Calculated properties

| crystal | space group | theory | width of the energy range where the principal components of Re ε differ in sign [eV] | mean ε2 over 800–2500 nm (interband only, no Drude term) |
|---|---|---|---|---|
| Y3BiS2 | P-3m1 | r2SCAN | 0.30 | 23 |
| Ca2Ni6P3 | P-62m | r2SCAN | 0.00 | 37 |
| Sc2CoP | P2_1/m | r2SCAN | 0.00 | 30 |
| ErPdZn | P-62m | r2SCAN | 0.00 | 49 |
| Pt2AgGa2 | P4/mbm | r2SCAN | 0.00 | 24 |
| Mn2Al3 | I4/mmm | r2SCAN | 0.00 | 45 |
| La5Cu2Ga3Al15 | I4mm | r2SCAN | 0.00 | 51 |
| Zr5Si2Te2 | Cmce | r2SCAN | 0.00 | 42 |
| NiAuSi2 | P-3m1 | r2SCAN | 0.42 | 28 |
| MgIr3B | R-3m | r2SCAN | 0.00 | 43 |
| La2Al3 | Fdd2 | r2SCAN | 0.00 | 39 |
| Sc5Pt4In | P4/mmm | r2SCAN | 0.00 | 17 |